Task: estimate the r2SCAN+rVV10 result for the (001) surface plane of Ag2HgSnTe4 [I-42m, no. 121] (another termination).
Answer: surface formation energy 0.69 J/m²

Q: What does r2SCAN give for the (201) surface plane of CaLu2O4 [Pnma, no. 62] (remark: may be polar)?
A: The surface formation energy is 1.38 J/m².

Task: estimate the r2SCAN result for the (100) surface plane of Rh16W7O44(ClO4) [Fmmm, no. 69].
Answer: surface formation energy 1.16 J/m²

Task: estimate the r2SCAN result for the (11-20) surface plane of Ca3Ag5 [P-62m, no. 189].
Answer: surface formation energy 0.81 J/m²